Calculated properties

## W2C (P-31m, no. 162), Be_i diffusion
r²SCAN results
net atomic charge of Be from Bader analysis, lowest-energy state: 1.15 e
m_Be, lowest-energy state: 0 μB
ΔV_rel (ground state): 6.2 Å^3
d_min(Be-C) in the lowest-energy configuration: 1.84 Å
d_min(Be-W) in the lowest-energy configuration: 2.24 Å

## alpha-BeO, pair made of a F dopant on an O site and a F dopant on an O site (F_O–F_O), defect charge of 0
r²SCAN results
remark: leaves out electrons in basins with no nucleus
Bader charge on a single Be atom at 1.4 Å from the defect centre: 1.62 e
Bader charge on a single Be atom at 2.0 Å from the defect centre: 1.74 e
Bader charge on a single Be atom at 2.1 Å from the defect centre: 1.73 e
q_Bader(Be) for one atom 2.2 Å from the defect center (lower of 2 distinct values at this distance): 1.64 e
partial charge q from Bader analysis of one Be atom 2.2 Å away from the defect center, the higher in signed value of 2 types there: 1.73 e
average Bader charge of 2 O atoms 2.4 Å from the defect center: -1.71 e